First-principles data

atomic Cl adsorbed on Si-terminated TaSi2(10-12) by detailed balance with unit sticking on RPBE//rev-vdW-DF2 (remark: the same calculation in rev-vdW-DF2 missed its lab check on binding energies) -> log10 of the desorption rate constant in s⁻¹ at 200 °C -18.2, log10 of the desorption rate constant in s⁻¹ at 300 °C -12.5, log10 of the desorption rate constant in s⁻¹ at 400 °C -8.5
Al(CH3CH(CH2)CH3)2(acac) adsorbed on Al-terminated θ-CuAl2(001), acac: acetylacetonate by detailed balance with unit sticking on r²SCAN+rVV10//rev-vdW-DF2 (remark: the same calculation in rev-vdW-DF2 missed its lab check on binding energies) -> log10 of the desorption rate constant in s⁻¹ at 200 °C -0.3, log10 of the desorption rate constant in s⁻¹ at 300 °C 3.4, log10 of the desorption rate constant in s⁻¹ at 400 °C 6.0
CH3I on Si-terminated NbSi2(10-12) by detailed balance with unit sticking on r²SCAN+rVV10//rev-vdW-DF2 (remark: the same calculation in rev-vdW-DF2 missed its lab check on binding energies) -> log10 of the desorption rate constant in s⁻¹ at 200 °C 8.1, log10 of the desorption rate constant in s⁻¹ at 300 °C 9.3, log10 of the desorption rate constant in s⁻¹ at 400 °C 10.1
SiF3CH3 on Si-terminated Mo3Si(110) by detailed balance with unit sticking on r²SCAN+rVV10//rev-vdW-DF2 (remark: the same calculation in rev-vdW-DF2 missed its lab check on binding energies) -> log10 of the desorption rate constant in s⁻¹ at 200 °C 12.0, log10 of the desorption rate constant in s⁻¹ at 300 °C 12.5, log10 of the desorption rate constant in s⁻¹ at 400 °C 12.8